* amorphous gallium zinc oxide with Ga:Zn = 1:1: r²SCAN (remark: a learned potential made the glass) share of O atoms with coordination number 2 1 %, share of O atoms with coordination number 3 65 %, share of O atoms with coordination number 4 34 %
* amorphous In-Si oxide (In:Si = 5:1): r²SCAN (remark: a learned potential made the glass; not checked against measurements) share of O atoms with coordination number 2 3 %, share of O atoms with coordination number 3 58 %, share of O atoms with coordination number 4 38 %, share of O atoms with coordination number 5 0 %
* amorphous In-Ge oxide (In:Ge = 5:1): r²SCAN (remark: a learned potential made the glass; not checked against measurements) share of O atoms with coordination number 2 2 %, share of O atoms with coordination number 3 58 %, share of O atoms with coordination number 4 40 %, share of O atoms with coordination number 5 0 %